First-principles data

crystal & space group & system & method & remark & result \\
\hline
bilayer SnS₂ stacked AbC AcB with one layer rotated in plane by 180° & - & under a vertical pressure of 1 GPa, sites lettered from the bottom, anions in capitals & r2SCAN+rVV10 & not checked against measurements & interlayer separation measured between the facing planes of atoms 2.906 angstrom; electrostatic potential of the top vacuum region relative to the bottom one 14.1 mV; interlayer C-mode frequency (rigid-layer approximation) 23.1 cm-1; rigid-layer compressional mode frequency 39.6 cm-1; V_top − V_bottom (mean electrostatic potential at each layer's atoms) 14.4 mV; net number of electrons transferred per unit area from the lower layer to the upper layer -0.47 ×10¹² cm⁻² \\
Al-Al contact between fcc (111) faces with interfacial F at 8 at/nm² & - & listed from the bottom up, close-packed rows parallel, the two leads twinned & r2SCAN meta-GGA & this method missed its lab check; an idealized interface; the parted faces rebuild & work of separation W_sep at the weakest plane 0.41 J/m² \\
single oxygen vacancy with an added NH unit near the amorphous HfO₂/amorphous InGaZn₄O₇ heterointerface & - & 0.6 Å into the amorphous InGaZn4O7 from interface 1 & TASK & one site in one model; one charge is only metastable; the glass itself may hold the carrier; the same calculation in HSE06 missed its lab check & trap energy E_T − E_V for the +1/0 transition, with respect to the a-InGaZn₄O₇ valence band -0.32 eV \\
tetragonal zirconia (ZrO₂) & P4₂/nmc & Ba_Zr center & HSE06 hybrid DFT & a further charge may be stable & maximum stable charge state 0.00 e; lower end of the stable charge-state range -2 e \\
amorphous InGaZnO_x (In/Ga/Zn molar ratio 2/1/2) & - & In atom (bonded to 5 O; 3.57 Å from the defect) at an O vacancy holding one H (charge +1; as H on metal; the missing O was bonded to 3 In and 1 Ga; nearest metals Ga at 1.9 Å, In at 2.2 Å, In at 2.4 Å, In at 2.5 Å and Ga at 3.4 Å) & r2SCAN meta-GGA & not checked against measurements; a learned potential made the glass; without the cell's charged background, about 0.2 eV higher per unit of positive charge; with the core hole its sign may differ & initial-state ΔBE(In 1s) vs. the In mean in the defect-free film 0.05 eV; initial-state In 1s core-level binding energy shift relative to the same atom in the defect-free structure 0.07 eV \\
gas-phase EI fragmentation RuOCl₃ + e⁻ → [RuCl₃]⁺ + O + 2e⁻ & - & - & PBE0-D3(BJ)//ωB97X-D3(BJ) & not checked against measurements & thermodynamic energy threshold E_thr at 0 K 13.49 eV \\
amorphous InGaZnO4 with 6.9 OH per nm² & - & O atom (in C5HF6O2; bonded to C, and to Ga of the surface; one of 2 alike) of reacted hexafluoroacetylacetone (enol) (split into C5HF6O2 (on Ga) and H (on O)), coverage 0.86 per nm² & r2SCAN+rVV10 & one small patch, and a learned potential made the glass; the surface is metastable, as it has a lower form; other products may be lower & r(O-C) 1.24 angstrom; r(O_ads–Ga_surf) 2.26 angstrom; z − z(top heavy atom of the adsorbate-free surface) -0.2 angstrom \\
the gas-phase reaction Ge(NMe2)3(OH) → Ge(NMe2)2(OH) + NMe2 & - & - & PBE0-D3(BJ) & not checked against measurements & bond dissociation energy at 298 K (as an enthalpy) 286.4 kJ mol⁻¹; entropy of reaction at 298 K and 1 bar 200 J/(mol K) \\
C6H6 adsorbed on Si-terminated C54-TiSi2(111) & - & - & detailed balance with unit sticking on optB88-vdW//rev-vdW-DF2 & the same calculation in rev-vdW-DF2 missed its lab check on binding energies & log10(k_des/s⁻¹) at 200 °C 9.6; log10(k_des/s⁻¹) at 300 °C 10.5; log10(k_des/s⁻¹) at 400 °C 11.1 \\
(0001) surface of fluorinated α-Al₂O₃, 15.3 F atoms/nm² & - & ligand transfer F* + Zn(CH3)2 → CH3* + ZnF(CH3), which hands CH3 to a top Al atom (originally bonded to 3 O and 3 F), 1.37 nm² cell & r2SCAN+rVV10 & this method missed its lab check on barriers; a surface atom is also pulled from its site & energy barrier from the adsorbed state 1.80 eV; relative energy of the transition state, with the separated reactants as zero 1.50 eV; reverse barrier height referenced to the adsorbed products 0.35 eV \\
bare W(110) & - & ordered monolayer of the carboxylic acid C12H24O2 (R-COOH → RCOO* + ½ H2, R = undecyl), 3.54 molecules per nm², 1 per cell & r2SCAN+rVV10 on rev-vdW-DF2 geometries & this kind of calculation missed its lab check; such changes were mostly too negative; a carboxylate has bent over, and binds through its carbon too & ΔΦ -1.18 eV \\
gaseous WHCl4 & - & name: tetrachlorohydridotungsten & binary-encounter-Bethe (BEB) theory on Hartree-Fock orbitals with an ωB97M-V threshold & not checked against measurements; Hartree-Fock's electronic state may differ from DFT's & maximum total electron-impact ionization cross section 16.3 Å²; peak position of the electron-impact ionization cross section 73 eV \\
orthorhombic lutetium monosilicide (LuSi) & Cmcm & Luᵢ center & DFT (PBEsol) & not checked against measurements; its lowest form is Lu on Si's site plus Si interstitial & effective defect formation energy in the stoichiometric compound at 300 °C 6.39 eV \\
MoCp2Cl2 adsorbed on Mo(110) & - & - & optB88-vdW//rev-vdW-DF2 & the same calculation in rev-vdW-DF2 missed its lab check; some starts fell apart, so it may be short-lived & adsorption energy ΔE_ads (exothermic negative) -3.09 eV; reaction energy to form it from solid molybdenum and gaseous CH₄, HCl and H₂ 7.53 eV \\
Cu (111), bare & - & reaction [C6H6N]* + CoCp2 → C5H5* + [C6H6N]Co(C5H5) (CoCp2 = bis(cyclopentadienyl)cobalt) at a full inhibitor layer of aniline (bound by aniline → C6H6N* + ½ H2; 5.4 per nm²), 1.48 nm² cell, gas at 10 Pa & transition-state theory on r2SCAN+rVV10 & not checked against measurements; a surface atom is drawn up, over an unknown barrier; an inhibitor lifts off the surface, over an unknown barrier; from a constrained structure, not a true saddle; the final products' energy is unknown; with estimated vibrations & log10 of the net rate per site in s⁻¹ at 150 °C, ignoring competing reactions -29.8; log10 of the net rate per site in s⁻¹ at 250 °C, ignoring competing reactions -24.4; log10 of the net rate per site in s⁻¹ at 350 °C, ignoring competing reactions -20.6 \\
CH₂NCH₂(ads) → CH₂N(ads) + CH₂(ads) on Si-terminated t-WSi₂(112) & - & - & optB88-vdW//rev-vdW-DF2 & not checked against measurements; the surface itself rearranges & surface reaction energy ΔE, each adsorbate in its own cell -0.06 eV \\
the gas-phase dissociative ionization e⁻ + ZnFCl → ZnCl⁺ + F + 2 e⁻ & - & - & r2SCAN-D4//ωB97X-D3(BJ) & not checked against measurements & thermodynamic energy threshold E_thr at 0 K 14.25 eV \\
β-Ga₂O₃(010) without adsorbates & - & reaction MoO2Cl2 → MoO2Cl* + Cl* (dissociative adsorption), 1.37 nm² cell & rev-vdW-DF2//r2SCAN+rVV10 & not checked against measurements & reactant adsorption energy (negative if bound) -2.76 eV; E(product) − E(separated reactants) -2.93 eV; best-site reaction energy, separated reactants to product (best of the sites found) -3.97 eV \\
RuAl(110) with 1.0 Br per nm² on its terrace & - & etch step *Al + *Br → AlBr(g) (the Al is an adatom, and takes Br from the terrace), 1.00 nm² cell & r2SCAN+rVV10 & r2SCAN+rVV10's magnetism here may be an artefact & r(Al-Br) at the TS, bond formed 2.47 angstrom; aluminum-bromine distance in the transition-state geometry, for the bond that breaks 2.97 angstrom; Ru–Br distance at the saddle point, shorter of two bonds broken by the reaction 3.47 angstrom; Ru–Br distance at the saddle point, longer of two bonds broken by the reaction 3.48 angstrom; lower-bound estimate of the imaginary harmonic frequency at the transition state 54 cm-1 \\
short-circuited Pt(001)/PbTiO₃(001)/Pt(001) capacitor with a tetragonal P4mm film & - & 17 cation planes thick, ending in TiO2, fcc Pt strained to fit the film, abrupt single-domain model, planes counted from the interface that the polarization points away from & r2SCAN+rVV10 & not checked against measurements & PDOS of cation plane 1 at the Fermi level 0.054 per eV per cation; PDOS of cation plane 2 at the Fermi level 0.0044 per eV per cation; PDOS of cation plane 3 at the Fermi level 0.0018 per eV per cation; PDOS of cation plane 4 at the Fermi level 8.4e-05 per eV per cation; PDOS of cation plane 5 at the Fermi level 4.2e-05 per eV per cation; PDOS of cation plane 6 at the Fermi level 3.4e-06 per eV per cation \\
tetragonal barium titanate & P4mm & Alᵢ center & r2SCAN meta-GGA & the perfect host is probably unstable at 0 K & d_min(Al–O), q = +3 1.78 angstrom \\
Si–Si cleavage step in silicon wet etching by aqueous HF/acetic acid (cluster model Si(SiH₃)F₂-SiH₃) & - & 3 further explicit waters, etchant at 1 mol/L, its parts already together, associative path & PBE0-D3(BJ)/SMD//B3LYP-D4 & this method missed its lab check; rough, as its top isn't a saddle; B3LYP-D4 and ωB97M-V disagree, so the saddle may be misplaced & Δ‡G at 25 °C (greatest increase from the reactants or any preceding local minimum) 79.5 kJ mol⁻¹; log10 of the Eyring rate constant per bond (s⁻¹) at 25 °C and 1 M preassociated etchant -1.1 \\
cubic zinc telluride (ZnTe) & F4̄3m & shear displacement of 1/2[11̄0] across the (111) slip plane, in the shuffle set, with 10×10²⁰ free holes per cm³ & HSE06 on r2SCAN geometries & not checked against measurements & γ_us (normal relaxation only) 694 mJ/m² \\
bilayer van der Waals heterostructure of WS₂ on MoS₂ with parallel alignment and AbA BcB stacking order & - & sites lettered from the bottom, anions in capitals, strained to a common lattice, doped by two symmetric gates, carriers at 300 K, atoms held fixed & DFT-LDA & not checked against measurements; rough if the carriers fill a light pocket & E_F − E_V at p = 3×10¹³ cm⁻² -73 meV; E_F − E_V at p = 1×10¹³ cm⁻² -11 meV; E_F − E_V at p = 0.3×10¹³ cm⁻² 30 meV; E_F relative to the CBM (n_s = 0.3×10¹³ cm⁻²) -80 meV; E_F relative to the CBM (n_s = 1×10¹³ cm⁻²) -48 meV; E_F relative to the CBM (n_s = 3×10¹³ cm⁻²) -12 meV \\